* [Bi(C5H7O2)(OH)(H2O)2]⁺(aq), roughly square pyramidal, singlet, ligand bound by 2 carbonyl O; ligand, in any protonation state: acetylacetonate: ωB97M-V/SMD//B3LYP-D4 with no outer waters lowest Wiberg bond order from Bi to the ligand's carbonyl O 0.40, highest Wiberg bond order from Bi to the ligand's carbonyl O 0.42, Bi-OH bond order (Wiberg) 0.71, lowest Bi–OH2 Wiberg bond index 0.19, WBI_max(Bi–OH₂) 0.20